Calculated properties

Sn₂GeSe₆ (space group C2/m, No. 12) was studied in SevenNet-0+D3(BJ) (machine-learned potential), where its volume equals 24.7 Å³ per atom.